Simulation summary

AgAlIBr3 in P1
functional: r2SCAN
ρ: 3.929 g/cm^3
average nearest-neighbor distance ⟨dNN⟩: 2.423 Å
unit-cell edge length a: 6.173 Å
unit cell dimension b: 6.224 Å
lattice parameter c: 6.862 Å
average I-site bond length (first coordination sphere): 2.551 Å

As2In4NSb in P-4m2
functional: r2SCAN0
remark: doubtful: the k-mesh, or the interpolation on it, may be too coarse
calculated electronic band gap: 0.39 eV

Mo2Se6Ti in P-31m
functional: r2SCAN+rVV10
volume: 20.9 Å3/atom

BeCd2SeTe2 in Cm
functional: mBEEF
calculated Eg^dir: 1.335 eV

C2CaCdO6 in R-3
functional: r2SCAN
remark: without LO-TO splitting
highest Γ-point phonon frequency: 1423 cm^-1

ordered In0.75Ga0.25Te0.75Se0.25 in Cm, +1.5% uniaxial strain along [010], other dimensions held
functional: LDA
electronic density of states near the Fermi level (within about 0.2 eV): 0.418 states/eV per atom

PdCu4Ag2In2 in C2/m
functional: PBEsol
remark: without LO-TO splitting
highest Γ-point phonon frequency: 192 cm^-1

Ni6PbZn in P-6m2
functional: optB88-vdW
remark: doubtful: it includes the strain energy of another functional's geometry
E_f: 0.08 eV per atom

Ge6STe5 in C2/m
functional: MACE-MPA-0 (machine-learned potential)
incompressibility: 50 GPa

Cl6NaTi2 in P-31m
functional: PBEsol
remark: doubtful: it relaxed to a cell whose proportions differ from the given one's by over 8%
single-crystal elastic constant C44: 9.91 GPa
maximum atom-resolved spin moment: 1.148 Bohr magnetons
polycrystalline Poisson's ratio ν (Hill average): 0.288
polycrystalline P-wave velocity: 3.981 km s⁻¹
aggregate shear-wave velocity VS: 2.173 km s⁻¹
Debye temperature from elastic constants: 254.1 K

B3N2P in Fmm2
functional: r2SCAN+D3(BJ)
strong-absorption edge at α = 10 × 10⁴ cm⁻¹: 2.539 eV
reflectance at 589 nm: 24.88 %
index of refraction n for 589 nm light: 2.990
extinction coefficient k at 589 nm: 0.007
index of refraction n for 193 nm light: 1.685
extinction coefficient k at 193 nm: 0.893

wolframite-type GaNbO4
functional: PBEsol
E_f: -2.44 eV per atom